PBEsol ΔSCF on HSE06 geometries run on SiO₂/Si(001) stack, Si atom (bonded to 3 O at 1.62 to 1.64 Å and 1 Si at 2.57 Å; 1.3 Å from the defect's centre; 1.2 Å into the amorphous SiO2 from the interface) at an O vacancy (charge 0; 0.5 Å into the amorphous SiO2 from the interface) in a stack (remark: atoms' shifts narrowly missed their lab check; one small model of the interface; the frozen core made Si's shifts 12% too large in test molecules) finished: XPS binding-energy shift of Si 2p from the same atom's defect-free value = -0.83 eV, initial-state component of the Si 2p CLS vs. the same atom in the defect-free cell = 0.02 eV, final-state term of ΔE_B(Si 2p) relative to the same atom in the defect-free model = -0.85 eV